compound; symmetry; system; method; remark; result
Rh3CsS4; No. 191; -; r2SCAN+rVV10; the magnetic order is undecided; net magnetic moment μ 0.0 μB/atom
Al2Li2SeSCl4; No. 1; -; r2SCAN+rVV10; -; formation energy -1.7 eV per atom
Be2Li8Rb2O7; No. 2; -; a learned potential, on a structure that the potential relaxed and DFT didn't; -; "volume of the MLFF-optimized structure without DFT optimization 10.72 A^3/atom; MLFF formation energy E_form of the MLFF-optimised structure without DFT re-optimisation -2.131 eV per atom; MLP-predicted formation energy with respect to competing phases for a structure relaxed by the MLP only, without DFT 69 meV/atom"
SrCa3Cu; Cmcm; -; r2SCAN meta-GGA; -; atomic volume 37 A^3/atom
Ni5Co7Lu6; No. 166; -; r2SCAN meta-GGA; -; formation energy -0.3 eV per atom
ZrSc2As2Se2; No. 12; -; r2SCAN+rVV10; -; net magnetic moment μ 0.0 μB/atom
HgK2Te; No. 225; -; r2SCAN+rVV10; -; "volumetric mass density 4.90 g cm⁻³; signed distance to the hull of all other phases (positive above) 4 meV/atom; cohesion energy 2.17 eV per atom"
Cu4CsSe4; No. 11; -; r2SCAN+rVV10; -; formation energy -0.4 eV per atom
PbFCl-type CaHCl; P4/nmm; -; r2SCAN+rVV10; -; net magnetic moment μ 0.0 μB/atom
quartz-type BPO4; P3121; compare: structure; PBE against the same structure; -; energy with respect to the lower-energy polymorph reported for the trial (PBE) 41 meV/atom
Mn2Sr7O11; No. 139; -; r2SCAN+U; -; atomic volume 14 A^3/atom
caesium tetraiodoaluminate (CsAlI4); No. 82; -; DD-r2SCANH with spin-orbit coupling; -; computed Eg 5.7 eV